| Compound | Symmetry | System | Theory | Remark | Result |
|---|---|---|---|---|---|
| cubic ZrC (zirconium(IV) carbide) | Fm3̄m | In diffusing by the vacancy mechanism, Zr-site substitutional–vacancy pair, vacancy also on the Zr site | optB86b-vdW on r²SCAN geometries | not checked against measurements | E_b(solute–vacancy), with E_b > 0 for attraction 2.75 eV |
| N vacancy with 2 H atoms added near the interface between Si₃N₄ and the polar faces of Al₀.₂₅Ga₀.₇₅N | - | interface 1: metal-face Al₀.₂₅Ga₀.₇₅N(0001)/Si₃N₄, 1.4 Å into Al₀.₂₅Ga₀.₇₅N | HSE | one site in one model; the passivant doesn't stay bonded at the defect; its depth differs with its charge; this method missed its lab check | 69Ga isotropic hyperfine interaction at the main spin-bearing atom, charge state +2 2041.8 MHz |
| cubic ZrN (zirconium(III) nitride) | Fm3̄m | constant hydrostatic P = 8 GPa, tension ∥ [100], other σ_ij relaxed, σ and ε referenced to the state under P alone | r²SCAN | past the first instability in r2SCAN | min. Zr-N distance at max. stress (neighbors defined at zero strain) 2.23 angstrom; length of the longest original Zr–N bond at the stress maximum 2.58 angstrom |
| (2×1)-reconstructed Si₀.₅Ge₀.₅(100) with each dimer atom capped by a single Cl | - | Mo atom (in Cl2MoO2; bonded to 2 O and 2 Cl, and to Cl of the surface) of reacted MoO2Cl2 (turned into Cl3MoO2 (with Cl from the slab, on Si)), θ = 0.82 nm⁻² | PBEsol ΔSCF on r²SCAN+rVV10 geometries | not checked against measurements; one random arrangement of the alloy; other products may be lower; less sure, as electrons probably drifted into a level that the hole pulls down; less sure for a transition metal in a compound | Mo 3d5/2 XPS chemical shift vs. Mo bonded to 2 O and 2 Cl in MoO₂Cl₂ vapor -2.59 eV |
| amorphous Ga-Zn mixed oxide with a molar Ga-to-Zn ratio of 1:1 | - | Ga atom (bonded to 4 O; 2.52 Å from the defect) at an O vacancy (charge +2; the missing O was bonded to 3 Ga; nearest metals Ga at 1.8 Å, Ga at 2.2 Å, Ga at 2.5 Å, Zn at 2.9 Å and Zn at 3.8 Å) | LAK on r²SCAN geometries | such values missed their lab check; a learned potential made the glass; includes a lasting rearrangement of the glass; the sign means little, as η is near 1 | quadrupole interaction constant C_Q of the ⁷¹Ga nucleus 31.4 MHz |
| rutile-phase TiO₂ doped substitutionally with 1 Y in place of Ti and interstitially with 1 Li per 16 formula units | - | lowest-energy configuration found, zero stress, space group P1 | GGA-PBEsol | not checked against measurements; the rutile cell can't hold a distortion that may lower it | calculated band gap 2.0 eV |
| clean Si(001)-(2×1) surface | - | reaction Si3H8(g) → SiH(SiH3)2* + H* (dissociative adsorption) at facing atoms of two dimer rows (bare Si and bare Si), 2.36 nm² supercell | HSE06-D3(BJ)//r²SCAN+rVV10 | a state with two lone dangling bonds may have a lower, spin-polarized form; its k-points omit Γ, so the gap may be too wide | calculated electronic gap of the thin slab model with its surface states after reaction and before any product desorbs 0.93 eV |
| glassy GaF₃ | - | ligand transfer F* + Sn(acac)2 → acac* + SnF(acac), which hands acac to a top Ga atom (originally bonded to 5 F), 1.39 nm² surface cell | rev-vdW-DF2//r²SCAN+rVV10 | not checked against measurements; one site of one small amorphous model | relative energy of the most stable bound configuration found, referenced to the separated reactants -2.77 eV; ΔE (most strongly bound state found → separated products) 1.68 eV |
| gas-phase dissociative ionization e⁻ + As(NH2)(NHtBu)2 → As(NH2)(NHtBu) + NHtBu⁺ (rearranged) + 2 e⁻ | - | - | PBE0-D3(BJ)//ωB97X-D3(BJ) | not checked against measurements | E_th (thermochemical, 0 K) 7.59 eV |
| fragmentation of surface-bound Ir(cyclo[C(CHCH₃)CHCHCHCH])(cod) into Ir(cod) and cyclo[C(CHCH₃)CHCHCHCH] adsorbates on iridium (211) | - | cod: 1,5-cyclooctadiene | r²SCAN+rVV10//rev-vdW-DF2 | the same calculation in rev-vdW-DF2 missed its lab check; an adsorbate's ring lies on the surface, and has nearly left its metal | barrier height from the adsorbed reactant to the transition state 0.53 eV |
| bare Rh(111) | - | I atom (bonded to Ti, and to 2 Rh of the surface) of intact adsorbed TiI4, coverage 1.01 per nm² | PBEsol ΔSCF on r²SCAN+rVV10 geometries | its lab check passed, but had no case like this; partly dissociated, with a bond stretched by over 18%; at best metastable, as a reacted form is lower | binding energy of the I 3d5/2 photoemission line (zero at the Fermi level, calibrated using one measured line) 619.86 eV |
| h-boron nitride | - | Si_B, spin magnetic moments of 0 and 1 μB in charge states +1 and 0, respectively | r²SCAN | one vibration describes it poorly; such barriers missed their lab check, and real ones can be far lower | ΔE_b for hole capture, q = 0 (classical, from potential energy curves along the configuration coordinate) 0.85 eV |
| (110) face of InAs with no preadsorbed species | - | etch step *AsH + HF(g) → F (on 1 In) + *AsH-H (HF splitting its H-F bond; once the site has reacted with 1 HF), 1.57 nm² surface cell | HSE06-D3(BJ)//r²SCAN+rVV10 | not checked against measurements; the product is barely a minimum | E(product) − E(separated reactants) 0.20 eV |
| bixbyite diindium trioxide | - | N_O–Ge_In center, most favourable atomic arrangement for each defect charge | HSE | not checked against measurements | minimum principal component of the elastic dipole tensor for q = 0 (positive = expansive) -10.7 eV; intermediate eigenvalue of the elastic dipole tensor in charge state 0 (positive for lattice expansion) -10.3 eV; largest principal value of the elastic dipole tensor in charge state 0 (positive for lattice expansion) -7.3 eV |
| hydroxylated m-HfO₂(1̄11) slab with 2.3 singly coordinated and 2.3 bridge-bonded OH groups per nm² of surface | - | Cl atom (bonded to Hf, and to Hf of the surface) of intact adsorbed HfCp2Cl2, θ = 0.76 nm⁻² | HSE06 ΔSCF on r²SCAN+rVV10 geometries | not checked against measurements | core-level Cl 2p3/2 binding-energy shift (relative to Cl bonded to Hf in gaseous HfCp2Cl2) -0.75 eV |
| Cu diffusion along the Σ13 (31-40)[0001] symmetric tilt grain boundary in hcp Ru | - | - | RPBE | the same calculation in r2SCAN missed its lab check | activation energy Q for diffusion parallel to [0001], incl. any defect formation 2.63 eV; activation energy Q for diffusion parallel to [57̄20], incl. any defect formation 2.75 eV; minimum activation energy over directions, referenced to bulk diffusion -1.80 eV; activation energy of the triple product sδD_gb minus that of bulk diffusion (easiest direction) -2.44 eV |
| elementary step HfH(NH)* → HfH* + NH* on HfN(100) with mixed Hf/N termination | - | - | r²SCAN+rVV10//rev-vdW-DF2 | this method puts whole depositions too far uphill | surface reaction energy ΔE, each adsorbate in its own cell 2.17 eV |
| Pt(PF₃)(ads) on Pt(111) | - | - | r²SCAN+rVV10//rev-vdW-DF2 | the same calculation in rev-vdW-DF2 missed its lab check | ΔE_form (ref. Pt(s), HF(g), PH₃(g), H₂(g)) -2.61 eV |
| B1-phase ZnO with Si occupying 4.17% of the cation sites and 4.17% of the cation sites vacant for charge compensation | - | cell and ions relaxed to zero stress, single Zn₄₄Si₂O₄₈ SQS cell | GGA-PBEsol | the same calculation in HSE06 missed its lab check | calculated band gap (counting any defect levels) 1.1 eV |
| SiH adsorbed on C-precovered (8.9 nm⁻²) Si-terminated Mo₃Si(110) | - | surface cell area 1.35 nm² | rev-vdW-DF2 | the surface itself rearranges; the layer rearranges into a higher form than its reference, and a lower one may exist; may include a further rebuilding of the surface | shortest bond between an Si atom of the adsorbate and an Si atom of the surface 2.36 angstrom; minimum adsorbate–surface Si–Mo distance 2.53 angstrom; Si–H bond distance in the adsorbate 1.51 angstrom |
| GeH₂(OH)-SGeH₃ + H₂O₂ reaction in water (Ge–S bond oxidation, cluster model of GeS₂) | - | stepwise oxidative pathway, 1 M etchant, 3 added explicit waters | r²SCAN-D4/SMD//B3LYP-D4 | this method missed its lab check; B3LYP-D4 and ωB97M-V disagree, so the saddle may be misplaced | log10(k_Eyring/s⁻¹) per bond at 25 °C with 1 mol/L etchant -2.1 |
| tetragonal perovskite lead(II) titanate | - | Re_Pb | HSE | spin-orbit coupling matters here, and is left out; less sure for a partly filled d or f shell; a charge may not be stable; the host's gap is unsure | ε(−1/−2) − E_v 2.62 eV; E_c − ε(−1/−2) 0.49 eV; ε(−2/−3) − E_v 2.67 eV; E_c − ε(−2/−3) 0.45 eV |
| cluster of 5 Nb atoms on α-cristobalite SiO₂(101) terminated by 2.4 OSi(CH3)3 and 2.4 OH groups per square nanometer | - | no chemical reaction with the support | rev-vdW-DF2 | the same calculation in r2SCAN+rVV10 missed its lab check; may include a change of the surface itself; an atom lies within the surface; the two forms lie at unlike depths, so it's no preference of shape; rests on an intact structure that is metastable against reacting with the surface; the flat form isn't level | energy difference between heaped or upright and flat-lying structures (former minus latter) -2.12 eV |
| 2H-WSe2 (P63/mmc) with Sb on 6.25% of the Se sites (2.0×10²¹ cm⁻³) | - | bulk layered crystal, periodic array of neutral dopants, at the undoped r2SCAN+rVV10 lattice, no spin-orbit coupling | TASK on r²SCAN+rVV10 geometries | not checked against measurements | proportion of the CBM wavefunction residing on Sb 2.8 %; conduction band edge spin splitting (minority minus majority) 0.052 eV |